Computed values

C6H3F3 in C2/c / HSE06+D3(BJ) (remark: without LO-TO splitting) / top zone-centre optical mode 3254 cm⁻¹
CaMgS2 in Pmmn / MACE-MPA-0 (machine-learned potential) (remark: without LO-TO splitting) / top zone-centre optical mode 397 cm⁻¹
Pt6Ga8Si in R-3 / PET-MAD-S 1.6 (machine-learned potential) (remark: without LO-TO splitting) / top zone-centre optical mode 309 cm⁻¹
ZnInPTe in R3m / N12 (remark: without LO-TO splitting) / top zone-centre optical mode 321 cm⁻¹